First-principles data

Si(100)-(2×1), with one H on each dimer atom, those unreacted Si-H bonds that were held in place (6 per cell) around the step Si-H* + HfCp(NMe2)3 → Si-Hf(C5H5)(NMe2)2* + HNMe2, 1.2 nm² cell by finite-field PBEsol (remark: not checked against measurements; the product may have lower forms; each bond is taken as a local mode) -> total IR intensity of their stretching modes after the reaction step (electric field normal to the surface) 62 km/mol
α-cristobalite SiO2(101) slab bearing 4.9 single silanols (≡Si-OH) per square nanometer of surface, those unreacted O-H bonds that were held in place (4 per cell) around the step O-H* + HfCp2Me2 → O-Hf(C5H5)2Me* + CH4, 1.6 nm² cell by finite-field PBEsol (remark: not checked against measurements; the product may have lower forms; each bond is taken as a local mode) -> total IR intensity of their stretching modes after the reaction step (electric field normal to the surface) 25 km/mol